{"formula": "AuCu3-type LuPt3", "xc": "r²SCAN", "density [g/cm³]": 18.98, "energy above competing phases [meV/atom]": -173, "cohesive energy [eV/atom]": 6.46, "states at Fermi level [per eV per atom]": 0.74}
{"formula": "delafossite YCuO2", "sg": "R-3m", "xc": "r2SCAN+U", "density [g/cm³]": 4.99, "energy above competing phases [meV/atom]": 16}
{"formula": "Sr2Cu2CoO2Se2", "sg": "I4/mmm", "xc": "r²SCAN", "density [g/cm³]": 6.13, "energy above competing phases [meV/atom]": 36, "cohesive energy [eV/atom]": 4.50}
{"formula": "AgVI3", "sg": "Pnma", "xc": "r²SCAN", "density [g/cm³]": 5.22, "energy above competing phases [meV/atom]": 73, "cohesive energy [eV/atom]": 2.84}
{"formula": "LaMnSi2", "sg": "Cmcm", "xc": "revTPSS", "density [g/cm³]": 5.73, "states at Fermi level [per eV per atom]": 0.29}
{"formula": "ScNi2Si3", "sg": "I4/mmm", "xc": "GGA-PBEsol", "density [g/cm³]": 4.92, "energy above competing phases [meV/atom]": 24, "states at Fermi level [per eV per atom]": 0.50}
{"formula": "FeGe", "sg": "C2/m", "xc": "r²SCAN", "density [g/cm³]": 7.51, "energy above competing phases [meV/atom]": 76, "cohesive energy [eV/atom]": 4.24, "states at Fermi level [per eV per atom]": 0.45}
{"formula": "nickeline (NiAs)", "sg": "P6_3/mmc", "lab value": "density = 7.5 g/cm³ (niccolite)", "xc": "r²SCAN", "density [g/cm³]": 7.87, "energy above competing phases [meV/atom]": 8, "cohesive energy [eV/atom]": 4.05, "states at Fermi level [per eV per atom]": 0.46}
{"formula": "Th2S3", "sg": "Pnma", "lab value": "density = 7.87 g/cm³ (given as specific gravity)", "xc": "r²SCAN", "density [g/cm³]": 7.92, "energy above competing phases [meV/atom]": 0, "cohesive energy [eV/atom]": 6.38, "states at Fermi level [per eV per atom]": 0.43}
{"formula": "KNa2PS4", "sg": "I-42m", "xc": "r²SCAN", "density [g/cm³]": 2.03, "cohesive energy [eV/atom]": 3.37}
{"formula": "LiNbO3-type LiTaO3", "lab value": "density = 7450 kg/m³ (single crystal, trigonal 3m)", "xc": "r²SCAN", "density [g/cm³]": 7.45, "energy above competing phases [meV/atom]": -38, "cohesive energy [eV/atom]": 6.53}
{"formula": "CePdPtGe2", "sg": "P4/nmm", "xc": "r²SCAN", "density [g/cm³]": 10.20, "energy above competing phases [meV/atom]": -17, "cohesive energy [eV/atom]": 5.25, "states at Fermi level [per eV per atom]": 0.52}
{"formula": "elpasolite Rb2NaGaF6", "xc": "r²SCAN", "density [g/cm³]": 4.26, "energy above competing phases [meV/atom]": -51, "cohesive energy [eV/atom]": 4.16}
{"formula": "half-Heusler ScPdSb", "sg": "F-43m", "xc": "r²SCAN", "density [g/cm³]": 7.12, "energy above competing phases [meV/atom]": -202, "cohesive energy [eV/atom]": 4.70}
{"formula": "Hf3MnN", "sg": "Cmcm", "xc": "r²SCAN", "density [g/cm³]": 12.25, "energy above competing phases [meV/atom]": 35, "cohesive energy [eV/atom]": 6.32, "states at Fermi level [per eV per atom]": 0.66}
{"formula": "Mn2Al", "sg": "I4/mmm", "xc": "r²SCAN", "density [g/cm³]": 5.61, "energy above competing phases [meV/atom]": 38, "cohesive energy [eV/atom]": 3.54, "states at Fermi level [per eV per atom]": 0.77}
{"formula": "Sc4SiS3", "sg": "I4/mmm", "xc": "r²SCAN", "density [g/cm³]": 3.43, "energy above competing phases [meV/atom]": -4, "cohesive energy [eV/atom]": 5.52, "states at Fermi level [per eV per atom]": 0.37}
{"formula": "Ca3LaNi2", "sg": "C2/m", "xc": "r²SCAN", "density [g/cm³]": 3.58, "energy above competing phases [meV/atom]": 25, "cohesive energy [eV/atom]": 3.36, "states at Fermi level [per eV per atom]": 0.82}
{"formula": "Sc2Zr", "sg": "C2/m", "xc": "r²SCAN", "density [g/cm³]": 4.13, "energy above competing phases [meV/atom]": 6, "cohesive energy [eV/atom]": 4.58, "states at Fermi level [per eV per atom]": 0.81}
{"formula": "Ti2VO4", "sg": "Fdd2", "xc": "r2SCAN+U", "density [g/cm³]": 4.71, "energy above competing phases [meV/atom]": 49}
{"formula": "KLi2Sb", "sg": "Pmmn", "xc": "r2SCAN+rVV10", "density [g/cm³]": 2.68, "energy above competing phases [meV/atom]": -17, "cohesive energy [eV/atom]": 2.43}
{"formula": "V4SiSb2", "sg": "I4/mcm", "xc": "r²SCAN", "density [g/cm³]": 6.66, "energy above competing phases [meV/atom]": 8, "cohesive energy [eV/atom]": 4.46, "states at Fermi level [per eV per atom]": 0.63}
{"formula": "TiSn9O20", "sg": "C2/m", "xc": "r²SCAN", "density [g/cm³]": 6.67, "energy above competing phases [meV/atom]": 11, "cohesive energy [eV/atom]": 5.03}
{"formula": "Y2S3", "sg": "R-3c", "lab value": "Y2S3 (P21/m): cohesive energy = 5.91 eV per atom (heats of formation); Y2S3 (monoclinic, P21/m): density = 3.87 g/cm³ (theoretical density)", "xc": "r²SCAN", "density [g/cm³]": 3.58, "energy above competing phases [meV/atom]": 20, "cohesive energy [eV/atom]": 5.81}